Simulation summary

1. unsupported (110) nanosheet comprising 2 cationic layers of t-HfO2 (P42/nmc), indexing cell: 3.6 × 3.6 × 5.2 Å, surface substitution: O → 2 F, count on each face: 2 per 26 Å² cell: LDA on r2SCAN+rVV10 geometries (remark: not checked against measurements; the film left that phase as it relaxed, and what it became depends on the search) slab excess energy over the bulk crystal and isolated HF and H2O at 0 K, divided by the combined area of both faces -1.595 J m-2, E_form referenced to monoclinic P21/c bulk and free molecular HF and H2O at 0 K -1179.8 meV per cation, unsigned vacuum potential jump ΔV_vac between opposite faces 0.00 eV
2. bare Ru(0001), reaction C3H8ClSi* + H2 → SiMe3Cl + H* at a full inhibitor layer of chlorotrimethylsilane (bound by SiMe3Cl → SiC3H8Cl* + ½ H2; 1.9 per nm²), 1.57 nm² cell: r2SCAN+rVV10 (remark: some of the layer's molecules broke further as it was packed; the reference surface relaxed to a lower form; the surface rearranged as it relaxed) Bader charge of the reacting C atom at the transition state -0.99 e, Bader charge of the reacting Cl atom at the transition state -0.75 e
3. F on O's site in amorphous InGaZnO4, charge +1, as a fluoride ion, with F bonded to Ga at 1.97 Å, Zn at 1.98 Å: DFT (r2SCAN) (remark: a learned potential made the glass) highest local vibrational mode frequency of the defect (harmonic, frozen host) 367 cm-1, QTAIM charge of that F atom -0.79 e
4. amorphous Al2O3 with 7.2 OH per nm², reaction O-H* + MoO2Cl2 → O-MoO2Cl* + HCl at a full inhibitor layer of butylphosphonic acid (bound by BuPO3H2 + OH* → PC4H10O3* + H2O; 5.4 per nm²), less one molecule per cell,, 1.11 nm² cell: rev-vdW-DF2//r2SCAN+rVV10 (remark: not checked against measurements; one patch of a glass that a learned potential made; the reference layer relaxed to a lower form; the slab has a lower form) energy of the adsorbed products relative to the separated reactants 0.02 eV, energy of the separated products relative to the separated reactants -0.65 eV
5. Co(0001) surface with an adatom, reaction Co* + CH3COOH(g) → Co(CH3COO)* + 0.5 H2(g) at the added Co atom (originally bonded to 3 Co), A = 1.31 nm² per surface cell: rev-vdW-DF2//r2SCAN+rVV10 (remark: not checked against measurements) energy change on ligand uptake -1.34 eV
6. mono-H-terminated Si(111), one H per top-layer Si, etch step (*Si)SiH2Cl + H2O(g) → *SiH + SiH2Cl(OH)(g) (H2O breaking the last Si-Si back bond), A = 1.15 nm² per surface cell: RPBE//r2SCAN+rVV10 (remark: r2SCAN+rVV10 missed its lab check on barriers) barrier height measured from the adsorbed state 1.34 eV, transition-state energy relative to the separated reactants 1.38 eV, reverse barrier from the adsorbed products 2.06 eV, highest overall barrier between any state and a later state, with the desorption step counted 1.38 eV
7. SiH(NMe2)3 adsorbed on 4H-SiC(0001), with one OH on each top Si atom, non-dissociative adsorption, θ = 1.02 nm⁻²: r2SCAN+rVV10 (remark: an idealized termination) shortest non-bonded adsorbate H to surface H distance 2.09 angstrom, maximum change in Si–N bond length upon adsorption 0.015 angstrom, maximum change in C–N bond length upon adsorption 0.011 angstrom
8. gaseous SiH(OH)2⁺, singlet, cation of: hydridodihydroxosilicon: ωB97X-D3(BJ) central atom–ligand distance d(Si–H) 1.453 angstrom, central atom–ligand distance d(Si–O) 1.564 angstrom, H–Si–O angle 116 °, oxygen–silicon–oxygen angle 127 °
9. OH-terminated amorphous SiO2 (4.1 OH nm⁻²), tricarbonyl(trimethylenemethane)ruthenium adsorbed on a full inhibitor layer of 1,3-dimethylimidazol-2-ylidene (bound by IMe + H* → C5H9N2*; 0.7 per nm²), surface cell area 1.45 nm², p = 10 Pa: transition-state theory on optB88-vdW//r2SCAN+rVV10 (remark: not checked against measurements; one patch of a glass that a learned potential made; the slab has a lower form; with estimated vibrations) common logarithm of the fraction of sites occupied by the intact molecule at equilibrium at 250 °C, disregarding reactions -5.8
10. gaseous OsF3, name: osmium trifluoride: binary-encounter-Bethe (BEB) theory on Hartree-Fock orbitals with an ωB97M-V threshold (remark: not checked against measurements; Hartree-Fock's electronic state may differ from DFT's) total electron-impact ionization cross section at 100 eV 7.05 Å², total electron-impact ionization cross section at 200 eV 6.46 Å², total electron-impact ionization cross section at 500 eV 4.27 Å², total electron-impact ionization cross section at 1000 eV 2.72 Å²
11. wurtzite ZnO with Li on 8.33% of the cation sites and Sc on 8.33% of the cation sites, stress-free, one quasi-random Zn40Li4Sc4O48 cell: DFT-LDA (remark: the same calculation in r2SCAN+rVV10 missed its lab check) optical dielectric constant normal to the c-axis 4.55, optical dielectric constant along the c-axis 4.62
12. beta-Si3N4, nitrogen vacancy paired with substitutional carbon on the silicon site, charge-state-specific ground-state geometry: DD-r2SCAN (remark: the supercell may bias an open shell's anisotropy; not checked against measurements) dE_f/dε for biaxial strain in the (001) plane, tension positive, q = 0 178 meV/%, rate of change of the formation energy with uniaxial-stress tensile strain along [100], q = 0, lowest value over orientations -56 meV/%, maximum ∂E_form/∂ε over orientations, uniaxial tension along [100] with lateral relaxation, charge state 0 219 meV/%
13. wurtzite AlN (space group P63mc), substitutional germanium on the nitrogen site, charge 0, spin 1/2, about C1 symmetry, nucleus: Al with 3 N at 1.85 to 1.88 Å and 1 Ge at 2.28 Å, 2.28 Å from the atom with the most spin: PBEsol on HSE06 geometries ²⁷Al quadrupolar coupling constant 6.52 MHz, ∫(ρ↑ − ρ↓) dV over the atom's Voronoi cell 0.110 electrons
14. NiAl (space group Pm-3m), isolated 1.82 nm thick (110) slab, thickness: 9 atomic layers, adsorbate: N (ordered, top side only), coverage: 8.6 atoms/nm²: RPBE on rescaled r2SCAN geometries density of states at the Fermi energy per conductor atom 0.446 states/(eV atom)
15. gas-phase dissociative ionization e⁻ + SnMe(OH) → Sn(OH) + CH3⁺ + 2 e⁻: ωB97M-V//ωB97X-D3(BJ) (remark: not checked against measurements) thermodynamic threshold (T = 0 K) 12.20 eV
16. bare Mo(110) slab, reaction Mo(CO)6 → Mo(CO)5* + CO* at a full inhibitor layer of pivalic acid (bound by tBuCOOH → C5H9O* + O* + ½ H2; 2.6 per nm²), slab cell with a surface area of 1.54 nm²: r2SCAN+rVV10 Bader charge of the reacting C atom at the transition state 0.73 e
17. gas-phase addition pathway from RuO4 + CH3OH to RuO3(CH3O)(OH): PBE0-D3(BJ)//ωB97X-D3(BJ) (remark: not checked against measurements) activation enthalpy at 298 K relative to the separated reactants on the singlet surface 105.2 kJ/mol
18. non-crystalline In–Ga–Zn oxide with [In]:[Ga]:[Zn] = 10:1:1, O atom (bonded to 3 In and 1 Zn; 3.56 Å from the defect) (the lower in shift of 2 such) at an O vacancy (charge +2; the missing O was bonded to 3 In; nearest metals In at 2.4 Å, In at 2.6 Å, In at 2.9 Å, In at 2.9 Å and Zn at 3.2 Å): DFT (r2SCAN) (remark: not checked against measurements; a learned potential made the glass; without the cell's charged background, about 0.2 eV higher per unit of positive charge; with the core hole its sign may differ) O 1s BE shift (initial state only) vs. mean O BE of the defect-free film -0.41 eV, initial-state ΔBE(O 1s) vs. the same atom without the defect -0.41 eV
19. gaseous Zr(NMe2)2(OH)2, name: bis(dimethylamido)dihydroxozirconium: ωB97X-D3(BJ) oxygen–zirconium–oxygen angle 113 °
20. amorphous In-Ga-Zn oxide (In:Ga:Zn = 2:1:1), O atom (bonded to 1 In, 1 Ga and 1 Zn at 1.79 to 2.10 Å), defect-free, quenched sample 7: r2SCAN with semicore states (remark: such values missed their lab check; a learned potential made the glass) electric quadrupole coupling constant C_Q of the O-17 nucleus 5.29 MHz
21. rutile TiO2 (space group P42/mnm), interstitial H, charge 0, spin 1/2, about C1 symmetry, nucleus: Ti with 6 O at 1.97 to 2.12 Å, with the most spin: PBEsol on HSE06 geometries (remark: not checked against measurements) C_Q(⁴⁷Ti) 5.19 MHz